Simulation summary

| Formula | Symmetry | Method | Remark | Energy of mixing from Al3As2Sb and Al3P2Sb in the I-4m2 structure [meV/atom] |
|---|---|---|---|---|
| Al6AsP3Sb2 | C2 | PBE0 | doubtful: it includes the strain energy of another functional's geometry | 1.513 |